Lu₂SnGeO₇ (Imma) | HSE06 | onset of strong absorption (10 per μm): 6.207 eV | reflectance at 589 nm: 10.49 % | refractive index at 589 nm: 1.958 | extinction coefficient at 589 nm: 0.000 | refractive index at 193 nm: 2.410 | extinction coefficient at 193 nm: 0.205